[r2SCAN] carbon as an impurity at the asymmetrical 70° (10 -6 -4 1)//(8 -6 -2 -9) boundary in h.c.p. ruthenium, putative ground state, 7.94 solutes/nm² (remark: not checked against measurements; the solute changed the boundary's structure): segregation energy from its most stable site in bulk Ru, mean per solute atom (negative if bound) = -1.40 eV